Calculated properties

DFT-r2SCAN predicts that a-In-Ga-O with an In:Ga atomic ratio of 1:5 (remark: a learned potential made the glass) has a fraction of Ga with CN = 4 of 56 %, a fraction of Ga with CN = 5 of 39 % and a fraction of Ga with CN = 6 of 5 %.